CCSD(T)//ωB97X-D3(BJ) gives the gas-phase dissociative electron attachment e⁻ + HfMe(OMe) → HfMe + OCH3⁻ (remark: not checked against measurements) a 0 K thermochemical limit for the reaction of 3.75 eV.
PBE0-D3(BJ)//ωB97X-D3(BJ) predicts that the dipolar dissociation (DD) channel e⁻ + BCl<sub>2</sub>(OH<sub>2</sub>) → Cl⁻ + [BCl(OH<sub>2</sub>)]⁺ + e⁻ (gas phase) (remark: not checked against measurements) has a 0 K thermochemical limit for the reaction of 7.53 eV.
r2SCAN-D4//ωB97X-D3(BJ) gives the gas-phase dissociative ionization e⁻ + PdH2 → PdH + H⁺ + 2 e⁻ (remark: not checked against measurements; a species has a lower, rearranged form) a 0 K thermochemical limit for the reaction of 14.96 eV.
PBE0-D3(BJ)//ωB97X-D3(BJ) gives the gas-phase dissociative ionization e⁻ + Si(OH)2(OMe)2 → Si(OH)2(OMe) + OCH3⁺ (rearranged) + 2 e⁻ (remark: not checked against measurements) a 0 K thermochemical limit for the reaction of 12.37 eV.
ωB97M-V//ωB97X-D3(BJ) predicts that the capture of a free electron by vapor-phase Ir(SiH<sub>3</sub>)(CO) with dissociation to Ir(CO)⁻ + SiH<sub>3</sub> (remark: not checked against measurements) has a 0 K thermochemical limit for the reaction of 1.82 eV.
PBE0-D3(BJ)//ωB97X-D3(BJ) predicts that the gas-phase electron-impact dissociative ionization TiCl<sub>2</sub>Br<sub>2</sub> + e⁻ → Cl⁺ + TiClBr<sub>2</sub> + 2e⁻ (remark: not checked against measurements) has a 0 K thermochemical limit for the reaction of 16.77 eV.
r2SCAN-D4//ωB97X-D3(BJ) gives the gas-phase ion-pair formation e⁻ + InMeF → InF⁻ + CH3⁺ + e⁻ (remark: not checked against measurements) a 0 K thermochemical limit for the reaction of 10.31 eV.
B2GP-PLYP-D3(BJ)//ωB97X-D3(BJ) gives the gas-phase electron-impact dissociative ionization WF<sub>4</sub>Cl + e⁻ → Cl⁺ + WF<sub>4</sub> + 2e⁻ (remark: not checked against measurements) a 0 K thermochemical limit for the reaction of 16.15 eV.
CCSD(T)//ωB97X-D3(BJ) predicts that the gas-phase dissociative electron attachment e⁻ + Me-amd → CH3NC(CH3)N + CH3⁻ (parent molecule: the neutral radical of the N,N'-dimethylacetamidinato ligand) (remark: not checked against measurements) has a 0 K thermochemical limit for the reaction of 3.08 eV.
ωB97M-V//ωB97X-D3(BJ) gives the gas-phase dissociative ionization e⁻ + P(NCO)3 → P(NCO)2⁺ + NCO + 2 e⁻ (remark: not checked against measurements) a 0 K thermochemical limit for the reaction of 11.32 eV.
ωB97M-V//ωB97X-D3(BJ) gives the gas-phase dissociative ionization e⁻ + ZnMe(nBu) → ZnMe + nBu⁺ (rearranged) + 2 e⁻ (remark: not checked against measurements) a 0 K thermochemical limit for the reaction of 9.89 eV.
r2SCAN-D4//ωB97X-D3(BJ) predicts that the gas-phase dissociative electron attachment e⁻ + InCp → In⁻ + Cp (remark: not checked against measurements; an atom's spin-orbit lowering may be too small) has a 0 K thermochemical limit for the reaction of 2.66 eV.